Calculated properties

Task: estimate the r²SCAN+rVV10 result for Co3Pt2Cu7 [P2/m] (remark: doubtful: it includes the strain energy of another functional's geometry).
Answer: ΔE_mix vs. Cmmm Co5Cu7 and Cmmm Pt5Cu7 -50.62 meV per atom